DFT results

| formula | system | theory | remark | result |
|---|---|---|---|---|
| bare W(110) surface | reaction AlEt3 → AlEt2* + Et* (AlEt3 = triethylaluminium) at a full inhibitor layer of (dimethylamino)trimethylsilane (bound by SiMe3(NMe2) → SiC5H14N* + ½ H2; 2.0 per nm²), 1.48 nm² supercell, gas pressure 10 Pa | transition-state theory on r2SCAN+rVV10 | not checked against measurements; from a constrained structure, not a true saddle; the top may be a constrained point on the way into the layer; with estimated vibrations | Arrhenius activation energy E_a with the adsorbed state as initial state, T = 250 °C 0.61 eV; log10 of the forward prefactor in s⁻¹ at 250 °C, with the adsorbed state as the initial state 12.1; log10 k_fwd (k_fwd in s⁻¹, adsorbed reactant) at 250 °C 6.2; lg(k_rev/s⁻¹), T = 250 °C 0.0; log10 of the forward turnover frequency in s⁻¹ at 250 °C, neglecting the reverse reaction -1.6 |
| amorphous Si₃N₄ surface with 4.3 NH₂ nm⁻² and 4.3 NH nm⁻² | reaction N-H* + MoCl5 → N-MoCl4* + HCl at a full inhibitor layer of acetic acid (bound by AcOH + NH2* → C2H3O2* + NH3; 4.3 per nm²), less one molecule per cell,, 1.16 nm² supercell, gas pressure 10 Pa | transition-state theory on optB88-vdW//r2SCAN+rVV10 | not checked against measurements; a higher saddle may lie on the way; from a constrained structure, not a true saddle; its edge-sharing tetrahedra may be unusually reactive; one patch of a glass that a learned potential made; the slab has a lower form; with estimated vibrations | Arrhenius activation energy E_a with the adsorbed state as initial state, T = 400 °C 0.54 eV; log10 k_fwd (k_fwd in s⁻¹, adsorbed reactant) at 400 °C 9.2; log10 of the reactive uptake coefficient at 400 °C -0.2 |
| methylated a-SiO₂ (SiOCH model) with 2.8 Si-CH₃ and 1.4 OH per nm² | reaction O-H* + MoF6 → O-MoF5* + HF, 1.45 nm² supercell, gas pressure 10 Pa | transition-state theory on rev-vdW-DF2//r2SCAN+rVV10 | this method missed its lab check on sticking probabilities; one patch of a glass that a learned potential made; the slab may have a lower form | Arrhenius activation energy E_a with the adsorbed state as initial state, T = 250 °C 0.81 eV; log10 k_fwd (k_fwd in s⁻¹, adsorbed reactant) at 250 °C 3.2; lg(k_rev/s⁻¹), T = 250 °C 3.4; log10 of the reactive uptake coefficient at 250 °C -9.6 |
| amorphous WO3 with 4.1 OH per nm² (a model of tungsten's native oxide) | reaction OH* + BuSH → SBu* + H2O (BuSH = butanethiol), 1.46 nm² cell, gas at 10 Pa | transition-state theory on optB88-vdW//r2SCAN+rVV10 | r2SCAN+rVV10 missed its lab check on sticking probabilities; an upper limit; from a constrained structure, not a true saddle; one patch of a glass that a learned potential made; with estimated vibrations | Arrhenius activation energy E_a with the adsorbed state as initial state, T = 250 °C 1.39 eV; log10 k_fwd (k_fwd in s⁻¹, adsorbed reactant) at 250 °C -0.5; log10 of the reactive uptake coefficient at 250 °C -9.0 |
| bare Ru(0001) | reaction HfCl4 → HfCl3* + Cl* at a full inhibitor layer of benzaldehyde (bound by benzaldehyde → C7H5O* + ½ H2; 2.5 per nm²), less one molecule per cell,, 1.57 nm² cell, gas at 10 Pa | transition-state theory on r2SCAN+rVV10 | not checked against measurements; an unconfirmed saddle; the inhibitors move aside, over an unknown barrier; with estimated vibrations | Arrhenius activation energy E_a with the adsorbed state as initial state, T = 250 °C 0.96 eV; log10 of the forward prefactor in s⁻¹ at 250 °C, with the adsorbed state as the initial state 13.1; log10 k_fwd (k_fwd in s⁻¹, adsorbed reactant) at 250 °C 3.9; log10 of the forward turnover frequency in s⁻¹ at 250 °C, neglecting the reverse reaction 3.7 |
| amorphous Al2O3 with 7.2 OH per nm² | reaction O-H* + MoO2Cl2 → O-MoO2Cl* + HCl at a full inhibitor layer of hexafluoroacetylacetone (enol) (bound by Hhfac + OH* → C5HO2F6* + H2O; 2.7 per nm²), less one molecule per cell,, 1.11 nm² cell, gas at 10 Pa | transition-state theory on r2SCAN+rVV10 | not checked against measurements; one patch of a glass that a learned potential made; the slab has a lower form; with estimated vibrations | Arrhenius activation energy E_a with the adsorbed state as initial state, T = 400 °C 0.65 eV; log10 of the forward prefactor in s⁻¹ at 400 °C, with the adsorbed state as the initial state 13.2; log10 k_fwd (k_fwd in s⁻¹, adsorbed reactant) at 400 °C 8.4; lg(k_rev/s⁻¹), T = 400 °C 11.3; log10 of the reactive uptake coefficient at 400 °C -5.3 |
| a-HfO₂ slab with 6.7 surface OH per nm² | reaction O-H* + RuO4 → O-RuO3(OH)*, 1.19 nm² supercell, gas pressure 10 Pa | transition-state theory on HSE06-D3(BJ)//r2SCAN+rVV10 | r2SCAN+rVV10 missed its lab check on sticking probabilities; a structure isn't fully relaxed; one patch of a glass that a learned potential made | Arrhenius activation energy E_a with the adsorbed state as initial state, T = 250 °C 1.43 eV; log10 k_fwd (k_fwd in s⁻¹, adsorbed reactant) at 250 °C -2.4; log10 of the forward turnover frequency in s⁻¹ at 250 °C, neglecting the reverse reaction -7.7 |
| bare TiN(100) | reaction [C4H9S]* + HfCl4 → Cl* + [C4H9S]HfCl3 at a full inhibitor layer of butanethiol (bound by BuSH → C4H9S* + ½ H2; 5.6 per nm²), less one molecule per cell,, 1.78 nm² cell, gas at 10 Pa | transition-state theory on rev-vdW-DF2//r2SCAN+rVV10 | not checked against measurements; from a constrained structure, not a true saddle; the constraint may raise the top; the products lie above the transition state; the reference layer relaxed to a lower form; with estimated vibrations | Arrhenius activation energy E_a with the adsorbed state as initial state, T = 250 °C 1.07 eV; log10 k_fwd (k_fwd in s⁻¹, adsorbed reactant) at 250 °C 1.3; log10 of the reactive uptake coefficient at 250 °C -13.5 |
| bare Cu(111) | reaction RuO4 → RuO3* + O* at a full inhibitor layer of ethanol (bound by EtOH → C2H5O* + ½ H2; 4.7 per nm²), less one molecule per cell,, 1.48 nm² cell, gas at 10 Pa | transition-state theory on r2SCAN+rVV10 | not checked against measurements; an unconfirmed saddle; the inhibitors move aside, over an unknown barrier; with estimated vibrations | Arrhenius activation energy E_a with the adsorbed state as initial state, T = 250 °C 0.62 eV; log10 of the forward prefactor in s⁻¹ at 250 °C, with the adsorbed state as the initial state 13.2; log10 k_fwd (k_fwd in s⁻¹, adsorbed reactant) at 250 °C 7.3; lg(k_rev/s⁻¹), T = 250 °C 8.5; log10 of the forward turnover frequency in s⁻¹ at 250 °C, neglecting the reverse reaction 4.3 |
| bare Mo(110) surface | reaction MoO2Cl2 → MoO2Cl* + Cl* at a full inhibitor layer of 3-hexyne (bound by hexyne → C6H9* + ½ H2; 3.3 per nm²), 1.54 nm² supercell, gas pressure 10 Pa | transition-state theory on rev-vdW-DF2//r2SCAN+rVV10 | not checked against measurements; from a constrained structure, not a true saddle; the adsorbed precursor is ionized, so this holds only at about one per cell; the top may be a constrained point on the way into the layer; with estimated vibrations | Arrhenius activation energy E_a with the adsorbed state as initial state, T = 400 °C 0.75 eV; log10 k_fwd (k_fwd in s⁻¹, adsorbed reactant) at 400 °C 6.3 |